Computed values

crystal & symmetry & theory & mean distance from V to its nearest neighbour [Å] & mean distance from Ta to its nearest neighbour [Å] \\
\hline
TaVP$_{2}$O$_{10}$ & No. 8 & PBEsol & 1.564 & 1.725 \\